Simulation summary

formula	space group	case	measured	theory	remark	surface energy [J/m²]
rhombohedral ordered InP0.5As0.5(11-20) surface	R3m, no. 160	8.5 Å thick layer	-	PBEsol	-	0.6
orthorhombic ordered W0.6Mo0.4(010) surface	Fmmm, no. 69	4.5 Å thick layer	-	PBEsol	-	3.2
SiC	Ama2	(100) surface, 4.3 Å film	SiC (hexagonal, P63mc): mean surface energy = 3 J/m²	AM05	doubtful: it includes the strain energy of another functional's geometry	0.7
α-Ta2C	P-3m1	(11-20) surface, 7.7 Å film	-	PBE	doubtful: it includes the strain energy of another functional's geometry	3.6
hcp copper(0001) surface	-	4.1 Å thick layer	Cu (Fm-3m): mean surface energy = 1.65 J/m²	PBE	-	1.3
cubic indium nitride(110) surface	F-43m, no. 216	5.4 Å thick layer	-	MACE-MPA-0 (machine-learned potential)	-	1.3
C54 titanium disilicide(100) surface	-	3.6 Å thick layer	-	PBEsol	-	2.2
fergusonite YNbO4	C2/c	(110) surface, 4.8 Å film	-	PBE	-	0.9
orthorhombic TiGeO4(010) surface	Cmmm, no. 65	9.6 Å thick layer	-	PBEsol	-	1.1
trigonal Ti3CN2(10-10) surface	P-3m1, no. 164	5.2 Å thick layer	-	PBE	-	3.0
orthorhombic Fe2CoNi(110) surface	Pmmm, no. 47	4.0 Å thick layer	-	MACE-MPA-0 (machine-learned potential)	-	2.0
trigonal ordered Mg0.5Cd0.5Se(11-20) surface	P3m1, no. 156	4.3 Å thick layer	-	PBE	-	0.3
rhombohedral NiFe(11-20) surface	R-3m, no. 166	6.2 Å thick layer	-	EAM (force field)	-	1.9
hexagonal gadolinium chloride(0001) surface	P63/m, no. 176	6.1 Å thick layer	-	PET-OMat-S (machine-learned potential)	-	0.4
rhombohedral In2CN(11-20) surface	R-3m, no. 166	6.7 Å thick layer	-	PBE	-	1.2
Pb2SSe	P4/nmm	(100) surface, 6.4 Å film	-	PBEsol	-	0.5
tetragonal zirconium germanate(001) surface	I41/a, no. 88	5.3 Å thick layer	-	PBE	doubtful: it includes the strain energy of another functional's geometry	0.9
HfZrSi2	Pmc21	(010) surface, 15.7 Å film	-	PET-OMat-S (machine-learned potential)	-	2.1
orthorhombic NbMo2(100) surface	Fmmm, no. 69	6.4 Å thick layer	-	PBE	doubtful: the cells may differ in a second way, such as a distortion that only some of them made, so their differences needn't come from the stated change	3.2
umangite (Cu3Se2)	-	(100) slab, 9.4 Å thick layer	-	r2SCAN	doubtful: it includes the strain energy of another functional's geometry	1.1
monoclinic ordered RuGe0.5Si0.5(001) surface	P21, no. 4	4.8 Å thick layer	-	LDA	doubtful: it includes the strain energy of another functional's geometry	2.4
monoclinic KAgSb2S4(100) surface	C2, no. 5	10.2 Å thick layer	-	r2SCAN	-	0.2
trigonal TaNb2C3(10-10) surface	P-3m1, no. 164	8.2 Å thick layer	-	PET-OMAD-S (machine-learned potential)	-	3.5
half-Heusler yttrium platinum antimonide(110) surface	-	11.5 Å thick layer	-	PET-MAD-S 1.6 (machine-learned potential)	-	1.2